Formula  Space group  System  Theory  Remark  Result
cubic Y2O3  Ia-3  Ge on Y's site next to N on O's site, charge 0, C1 symmetry  r2SCAN  the defect has a further local mode, which wasn't calculated  N–Ge bond length at the defect 1.828 Å; total spin magnetic moment 0 μB
bixbyite In2O3  Ia-3  Ge on In's site next to N on O's site, charge 0, C1 symmetry  PBEsol at r²SCAN's lattice  -  N–Ge bond length at the defect 1.925 Å